Simulation summary

PtC (R-3m)
functional: r2SCAN+rVV10
formation energy: 0.28 eV/atom

YFe3Ir2 (P6/mmm)
functional: r²SCAN
magnetic moment: 0.00 μB/atom

Ti3VFe2C (Fd-3m)
functional: r²SCAN
formation energy: -0.39 eV/atom

SrV2O4Se2 (P21)
functional: r²SCAN
volume: 17.0 Å³/atom

FeZrF7 (C2/m)
functional: r2SCAN+U+rVV10
largest atomic moment: 4.09 μB
magnetisation: 0.00 T
lead of parallel spins over the best other order: -51 meV per magnetic atom

VCrGe2 (P2_1/m)
functional: r²SCAN
largest atomic moment: 2.62 μB
magnetisation: 0.00 T
size of the spin polarisation at Fermi level: 0.00 %

Cu2ZnO4 (I4_1/a)
functional: r2SCAN+U
shear modulus: 56 GPa
Young's modulus: 149 GPa

Sc3Pt3Si2 (Cmcm)
functional: r²SCAN
volume: 17.4 Å³/atom

L21 Ru2VSi
functional: r²SCAN
shear modulus: 149 GPa
Young's modulus: 379 GPa

BaCa2LaMnFeNb2O12 (Cc)
functional: HSE
calculated least direct gap: 2.21 eV

Sr2Ga3Si4 (P2_1/m)
functional: r²SCAN
density: 4.03 g/cm³
energy above competing phases: 58 meV/atom
cohesive energy: 3.77 eV/atom
states at Fermi level: 0.19 per eV per atom

Ba2SrNb2As4 (C2/m)
functional: r²SCAN
volume: 28.9 Å³/atom